When a Zn atom (neighbours O at 1.94, 1.99 and 2.12 Å; H at 1.54 Å; nearest metal Zn at 3.05 Å; 1.54 Å from the defect) at an O vacancy holding one H (charge -1; as H on metal; the missing O was bonded to 2 Ga and 2 Zn; nearest metals Zn at 2.0 Å, Ga at 2.0 Å, Zn at 2.0 Å, Ga at 2.4 Å and Zn at 3.3 Å) in InGaZnO₄ with an amorphous structure is calculated with LAK on r²SCAN geometries (remark: such values missed their lab check; a learned potential made the glass; metals trap two of the electrons, and in HSE06 such forms are almost never as stable as charge +1), the quadrupole coupling C_Q of ⁶⁷Zn is -30.6 MHz and the field-gradient asymmetry η is 0.72.
When the (Fe(Ga)–Nᵢ) defect complex in wurtzite gallium mononitride (charge -1, Cs symmetry, local vibrational mode: the 3rd highest of 3, in a phonon gap) is calculated with PBEsol at r²SCAN's lattice (remark: its lab check passed, but had no case like this), the harmonic wavenumber is 454 cm-1.
When one Kr atom in amorphous-phase HfO₂ (static geometry at the minimum-energy site of one simulation cell, centre 1.68 Å from the closest atom of the guest-free glass, closest contact Kr···O = 2.65 Å) is calculated with r²SCAN+rVV10 (remark: a learned potential made the glass; bonds of the glass change), the harmonic wavenumber of the guest with the glass held still (highest mode) is 180 cm-1, the harmonic wavenumber of the guest with the glass held still (2nd highest mode) is 140 cm-1 and the harmonic wavenumber of the guest with the glass held still (3rd highest mode) is 130 cm-1.
When Rh(CH₂CHCH₂)₂* decomposition to Rh(CH₂CHCH₂)* + CH₂CHCH₂* on an Si-terminated MnP-type RhSi(011) slab with axes labelled so that b < a < c is calculated with r²SCAN+rVV10//rev-vdW-DF2 (remark: this method puts whole depositions too far uphill), the reaction energy (each species adsorbed separately) is -0.47 eV.
We ran r²SCAN+rVV10 on rhodium (100) surface, bare before adsorption, with 3.5 × 10¹⁴ O atoms/cm² adsorbed (simulation cell with a 1.15 nm² cross-section parallel to the surface) (remark: its electronic state is in doubt) and found that its mean Bader charge before the modification (surface Rh bonded to 1 O of the added atoms) is -0.04 e, its mean Bader charge after the modification (surface Rh bonded to 1 O of the added atoms) is 0.17 e, its mean length of the intact back bonds to Rh before the modification (surface Rh bonded to 1 O of the added atoms) is 2.650 Å and its mean length of the intact back bonds to Rh after the modification (surface Rh bonded to 1 O of the added atoms) is 2.666 Å.
When the reaction SiMe2(C2H4CF3)(NMe2) → C7H15F3NSi* + H* (by C-H scission; SiMe2(C2H4CF3)(NMe2) = (dimethylamino)dimethyl(3,3,3-trifluoropropyl)silane) on clean Ru(0001) surface (10 Pa gas pressure, 1.01 nm² cell) is calculated with transition-state theory on optB88-vdW//r²SCAN+rVV10 (remark: r2SCAN+rVV10 missed its lab check on sticking probabilities; crowded by its periodic images), the Arrhenius activation energy of the reaction from the adsorbed state (250 °C) is 0.35 eV, the log10 of the rate constant of the reaction from the adsorbed state in s⁻¹ (250 °C) is 9.0, the log10 of the reverse rate constant in s⁻¹ (250 °C) is 3.7 and the log10 of the reaction probability per collision (250 °C) is 0.0.
We ran RPBE//r²SCAN+rVV10 on the reaction H(g) + Cl* → HCl(g) (abstraction by a radical) at a surface Si atom on Cl-covered Si(001)-2×1, strained by −1.5% in its plane (2.29 nm² cell) (remark: r2SCAN+rVV10 missed its lab check on barriers) and found that its activation barrier (from the adsorbed state) is 0.22 eV, its transition-state energy (relative to the separated reactants) is 0.26 eV, its reverse barrier (from the adsorbed products) is 0.96 eV and its overall barrier (largest rise from any state to a later one, desorption included) is 0.26 eV.
When the gas-phase ligand exchange Cu(Me-amd) + BH3 → CuH + BH2N(C(CH3)(NCH3))(CH3) (Me-amd: N,N'-dimethylacetamidinate) is calculated with ωB97M-V//ωB97X-D3(BJ) (remark: not checked against measurements), the reaction enthalpy at 298 K is -98.0 kJ/mol, the Gibbs energy of reaction at 100 °C and 1 bar is -97.6 kJ/mol, the Gibbs energy of reaction at 200 °C and 1 bar is -97.1 kJ/mol, the Gibbs energy of reaction at 300 °C and 1 bar is -96.5 kJ/mol and the Gibbs energy of reaction at 400 °C and 1 bar is -95.8 kJ/mol.
We ran r2SCAN on Ti diffusing by the vacancy mechanism in nickel monoaluminide (Pm-3m) (substitutional on the Al site, paired with V_Al) and found that its Bader charge of Ti (at the transition state) is 1.41 e, its magnetic moment of Ti (at the transition state) is 0.0 μB, its relaxation volume (at the transition state) is 3.0 Å³, its shortest Ti-Ni distance (at the transition state) is 2.45 Å and its shortest Ti-Al distance (at the transition state) is 2.82 Å.
We ran r²SCAN ΔSCF on an O atom (neighbours Zn at 2.02 Å (which has 3 O), Zn at 2.10 Å (4 O), Zn at 2.11 Å (5 O), In at 2.17 Å (5 O); 2.53 Å from the defect) at an O vacancy holding two H (charge 0; as two H on metals; the missing O was bonded to 1 In and 3 Zn; nearest metals Zn at 2.1 Å, Zn at 2.1 Å, Zn at 2.3 Å, In at 2.3 Å and Zn at 3.2 Å) in amorphous In-Zn oxide (In:Zn = 1:3) (remark: not checked against measurements; a learned potential made the glass) and found that its core-level O 1s binding-energy shift (relative to its element's mean in the defect-free film) is -0.41 eV.
When gaseous BEt2Cl (name: chlorodiethylborane) is calculated with ωB97M-V//ωB97X-D3(BJ) (remark: the ion is at best metastable), the root-mean-square radius of the extra electron's orbital in the relaxed anion is 2.2 Å.
When reacted SiMe3Cl (split into C3H8Si (on N and Si), H (on N) and Cl (on Si)) on beta-Si₃N₄ (0001) (clean surface) (surface coverage 0.67 nm⁻²) is calculated with r²SCAN on r²SCAN+rVV10 geometries (remark: the surface is metastable, as it has a lower form; other products may be lower), the shift of the vacuum level by the adsorbate (relative to the adsorbate-free surface) is -0.43 eV.
When the (As(Si)–Cᵢ) defect complex in 4H-carborundum (4H polytype, charge 0, spin 1/2, on the hexagonal site of Si, about Cs symmetry, nucleus: Si with 5 C at 1.91 to 2.10 Å, 1.98 Å from the atom with the most spin) is calculated with r²SCAN on HSE06 geometries, the net spin on the atom (in its Voronoi cell) is -0.003 electrons.
We ran r2SCAN on an O atom (bonded to 1 In and 3 Zn; 2.71 Å from the defect) at interstitial H (charge -1; as H on metal; nearest metals Zn at 1.6 Å, In at 2.0 Å, Zn at 2.3 Å, Zn at 2.8 Å and In at 3.3 Å) in amorphous In-Zn mixed oxide with a molar In-to-Zn ratio of 1:2 (remark: such values missed their lab check; a learned potential made the glass; usually not the lowest form at this charge) and found that its quadrupole coupling C_Q of ¹⁷O is -4.73 MHz and its field-gradient asymmetry η is 0.77.
When the gas-phase dissociative electron attachment e⁻ + Ir(O)H2 → Ir(O)H + H⁻ is calculated with B2GP-PLYP-D3(BJ)//ωB97X-D3(BJ) (remark: not checked against measurements), the thermochemical threshold energy at 0 K is 2.34 eV.
When the Au(Si) defect in low quartz (silicon(IV) oxide) (net magnetization 0 μB (q = -1), 1 μB (q = -2)) is calculated with HISS, the mass-weighted displacement ΔQ between the charge states (-1/-2) is 17.23 amu^½ Å and the largest displacement of an atom between the charge states (-1/-2) is 1.38 Å.